{"compound": "Cd4SeTe3", "space_group": "P4/mmm", "method": "SevenNet-0 (machine-learned potential)", "lowest ω_opt(Γ) (< 0 if imaginary) [1/cm]": -40.01}
{"compound": "BiNbO4", "space_group": "Cmc21", "system": "+2% biaxial strain in the (001) plane", "method": "r²SCAN", "lowest ω_opt(Γ) (< 0 if imaginary) [1/cm]": -234.4, "mean clamped-ion dielectric constant": 5.954, "directionally averaged long-wavelength refractive index": 2.440}
{"compound": "SnSbAs2", "space_group": "Cm", "method": "PBEsol", "lowest ω_opt(Γ) (< 0 if imaginary) [1/cm]": 70.46, "electron-phonon coupling constant λ": 0.672, "electronic mean free path at T = 300 K [nm]": 6.868}
{"compound": "Ca2AgO6I", "space_group": "R3", "system": "+4.5% uniaxial strain along [1-100], other dimensions held", "method": "r²SCAN", "lowest ω_opt(Γ) (< 0 if imaginary) [1/cm]": 53.86, "mean clamped-ion dielectric constant": 3.541, "directionally averaged long-wavelength refractive index": 1.882}
{"compound": "rhombohedral perovskite LaGaO3", "system": "(0001)-plane biaxial strain: +3.6%, cell clamped out of plane", "method": "PBEsol", "lowest ω_opt(Γ) (< 0 if imaginary) [1/cm]": 41.84, "mean clamped-ion dielectric constant": 5.242, "directionally averaged long-wavelength refractive index": 2.290, "birefringence (ne − no)": -0.079}
{"compound": "Sc2Mn2Ni3Rh", "space_group": "Fmmm", "method": "r²SCAN", "lowest ω_opt(Γ) (< 0 if imaginary) [1/cm]": 65.34}
{"compound": "In4PAs2Sb", "space_group": "Pmm2", "method": "GFN1-xTB (tight binding)", "lowest ω_opt(Γ) (< 0 if imaginary) [1/cm]": -29.44}
{"compound": "Li2Al", "space_group": "Cmcm", "method": "r²SCAN", "lowest ω_opt(Γ) (< 0 if imaginary) [1/cm]": 112.5}
{"compound": "Mg4TaNbN6", "space_group": "Cm", "system": "pressure: 2.5 GPa", "method": "PBEsol", "lowest ω_opt(Γ) (< 0 if imaginary) [1/cm]": 117.7, "mean clamped-ion dielectric constant": 6.519, "directionally averaged long-wavelength refractive index": 2.553}
{"compound": "rock-salt TiN", "space_group": "Fm-3m", "system": "biaxial ε∥ = +1%, (111) plane", "method": "PBEsol", "lowest ω_opt(Γ) (< 0 if imaginary) [1/cm]": 517.9}
{"compound": "LiVSe3", "space_group": "Cm", "method": "PBEsol", "lowest ω_opt(Γ) (< 0 if imaginary) [1/cm]": 61.94}
{"compound": "Sc2PtO2", "space_group": "I4/mmm", "method": "PBEsol", "lowest ω_opt(Γ) (< 0 if imaginary) [1/cm]": 49.87}